Simulation summary

[DFT (r2SCAN)] Zr2Pt9Ge (space group P4/mmm): mean interband ε2 from 800 to 2500 nm = 27
[r2SCAN+rVV10] triclinic C7H19CoN12 (space group P-1): mean Bader charge (Co) = 1.29 e, mean Bader charge (C) = 0.22 e, mean Bader charge (N) = -0.43 e, mean Bader charge (H) = 0.12 e
[r2SCAN+rVV10] monoclinic SnCaBa2S4 (space group P2/m): elastic constant (C44) = 38.8 GPa, elastic constant (C55) = 40.2 GPa, elastic constant (C66) = 29.6 GPa, elastic constant (C15) = -14.3 GPa, elastic constant (C25) = 13.8 GPa, elastic constant (C35) = 1.4 GPa
[r2SCAN+U] monoclinic MnNi3Na4O8 (space group C2/m): electron mass (at 13° from a) = 1.6 m_e, electron mass (along b) = 5.3 m_e, electron mass (at 13° from the normal to the ab plane) = 6.8 m_e